{"compound": "the reaction Ru(EtCp)(dmpd)* → Ru(dmpd)* + (EtCp)* on Ru(10-15)", "system": "dmpd: 2,4-dimethylpentadienyl", "method": "optB88-vdW//rev-vdW-DF2", "remark": "this method puts whole depositions too far uphill", "reaction energy at infinite separation of the adsorbed species [eV]": -1.67}
{"compound": "bond scission of adsorbed AlHI that gives AlH* and I* on molybdenum (110)", "method": "optB88-vdW//rev-vdW-DF2", "remark": "this method puts whole depositions too far uphill; an adsorbate has partly split", "reaction energy at infinite separation of the adsorbed species [eV]": -0.35}